With LDA, we obtain for B2PN (P-4m2) an alloy formation enthalpy from the F-43m parent compounds BP and BN of 535.1 meV/atom.